crystal & symmetry & case & functional & remark & result \\
\hline
splitting of surface-bound SiHF$_{2}$ into surface-bound SiHF and one fluorine adatom on the silicon/titanium-terminated (131) face of C54 TiSi$_{2}$ (a-axis shortest, c-axis longest) & - & - & harmonic transition-state theory on r2SCAN+rVV10//rev-vdW-DF2 & the same calculation in rev-vdW-DF2 missed its lab check on barriers & log10 k$_{f}$(200 °C) in s⁻¹ 10.9; log10 k$_{f}$(300 °C) in s⁻¹ 11.3; log10 k$_{f}$(400 °C) in s⁻¹ 11.5; log10 of the reverse rate coefficient in s⁻¹ per surface site at 300 °C, for unit coverages of the reacting species 7.7 \\
e + PtCl2(CO)2 → CO + PtCl2(CO)+ + 2e (dissociative ionization, gas phase) & - & - & PBE0-D3(BJ)//ωB97X-D3(BJ) & not checked against measurements & E$_{th}$ (thermochemical, 0 K) 11.62 eV \\
wurtzite GaN containing 33.3 at.% scandium relative to total cations & - & (0001) film at +2% biaxial strain, one quasi-random Ga32Sc16N48 cell & r2SCAN+rVV10 & - & average Born effective charge of Ga perpendicular to the c axis 2.74 e; mean Born dynamical charge of Ga along [0001] or [001] (c axis) 2.83 e; average Born effective charge of Sc perpendicular to the c axis 3.02 e; mean Born dynamical charge of Sc along [0001] or [001] (c axis) 3.40 e; average Born effective charge of N perpendicular to the c axis -2.83 e; mean Born dynamical charge of N along [0001] or [001] (c axis) -3.02 e \\
an isolated pair of neutral Ca and Cr atoms & - & lowest electronic state found, classical scattering by the repulsive part of the potential, by centre-of-mass energy & scalar-relativistic PBE0 & not checked against measurements & cross section for momentum transfer at an energy of 100 eV 3.15 Å²; cross section for momentum transfer at an energy of 300 eV 1.84 Å²; cross section for momentum transfer at an energy of 1000 eV 0.967 Å²; cross section for momentum transfer at an energy of 3000 eV 0.457 Å² \\
180° (010) wall between ferroelectric domains of Pca21 orthorhombic ZrO$_{2}$ & - & with the tetragonal pattern reversed and the polar layers in register, which is locally Pbca, at -2% biaxial strain across the polar axis & HSE06 on r2SCAN+rVV10 geometries & not checked against measurements & theoretical band-gap energy (of a single domain, on the supercell's k-mesh) 5.5 eV; theoretical band-gap energy (with the walls, on the supercell's k-mesh) 5.5 eV; valence band maximum relative to that of a single domain -0.01 eV; conduction band minimum relative to that of a single domain -0.04 eV \\
gaseous NbF5(NH3)⁺ & - & doublet, in loosely held pieces, cation of: amminepentafluoroniobium & ωB97X-D3(BJ) & - & stockholder (Hirshfeld) charge on Nb 1.22 e; minimum Hirshfeld atomic charge q(F) -0.25 e; max. Hirshfeld charge on one F atom -0.19 e; Hirshfeld spin population on the Nb atom 0.00; Hirshfeld spin on each F 0.00 \\
a-InGaO (In:Ga = 1:1) & - & O atom (bonded to 2 In and 2 Ga at 1.89 to 2.30 Å), defect-free, quenched sample 2 & HSE06 on r2SCAN geometries & such values missed their lab check; a learned potential made the glass & NQCC C_Q for ¹⁷O 1.78 MHz \\
amorphous In-Ga oxide (In:Ga = 1:2) & - & O atom (bonded to 1 In and 3 Ga; to 1 In and 2 Ga without the defect; 2.47 Å from the defect) at interstitial H (charge -1; as H on metal; nearest metals In at 1.9 Å, In at 1.9 Å, Ga at 2.7 Å, Ga at 2.8 Å and Ga at 3.3 Å) & HSE06 on r2SCAN geometries & such values missed their lab check; a learned potential made the glass; usually not the lowest form at this charge & NQCC C_Q for ¹⁷O 2.79 MHz \\
α-Al$_{2}$O$_{3}$ & R$\bar{3}$c, no. 167 & chlorine–hydrogen complex (Cl$_{\mathrm{O}}$–H$_{\mathrm{i}}$), charge 0, C1 symmetry, local vibrational mode: the 2nd highest of 3, a bend or wag of H across its bonds to Al and Al & r²SCAN & - & kinetic energy distribution (KED) fraction for the H atom in the defect 0.93; inclination to the c axis of the motion of the hydrogen atom in the defect 90 ° \\
gas-phase reaction BiH2Ph → BiH + C6H6 & - & - & ωB97M(2)//PBE0-D3(BJ) & not checked against measurements; the products need a change of spin & single-step barrier height in enthalpy at 298 K 121.8 kJ mol⁻¹ \\
NH$_{3}$-facilitated water attack on cluster-modeled GaN (Ga(OH)$_{2}$(H$_{2}$O)-NHGa(OH)$_{2}$(H$_{2}$O)) with Ga-N bond rupture in an aqueous medium & - & 3 further explicit waters, etchant at 1 mol/L, hydrolysis & ωB97M-V/SMD//B3LYP-D4 & this method missed its lab check; the change with temperature is unreliable; the metal has fewer neighbors than in many solids, so may react far more easily than its film; the metal may hold too few waters; ωB97M-V's barriers on metals are below measured ones; forms with a further bridge, which can be much lower, were left out & Gibbs free energy of activation ΔG‡ at 80 °C for the greatest climb from the reactants or any previously reached minimum 65.8 kJ mol⁻¹; log10 k (Eyring, per bond, k in s⁻¹, 80 °C, 1 M etchant) 3.1 \\
Al1 Co1 & Pm$\bar{3}$m, no. 221 & (112) APB, with a shift of 1/2[11-1], after sliding sideways from the ideal structure & RPBE on r2SCAN geometries & the same calculation in r2SCAN missed its lab check & fault energy per unit area 1212 mJ/m² \\